| Compound | Space group | System | Functional | Remark | Result |
|---|---|---|---|---|---|
| Ca₄Cu₃Zn | Pmm2 | neutral Zn vacancy, supercell size: 32 atoms | rev-vdW-DF2 | - | density of states within about 0.4 eV of the Fermi level 0.621 states/eV per atom |
| beta-Y2Si2O7 | C2/m | Sn substituting for Si, 1 in 6 | LDA | doubtful: it includes the strain energy of another functional's geometry | substitution energy 5.09 eV |